Ge$_{48}$Te$_{25}$Se$_{27}$ glass was studied in r2SCAN+rVV10 (remark: a learned potential made the glass), where its mass per unit volume equals 5.164 g/cm^3, its Young's modulus E equals 28.595 GPa, its mean coordination number ⟨r⟩ equals 2.953, its average bond length equals 2.606 Å and its energy of formation equals -0.034 eV atom⁻¹.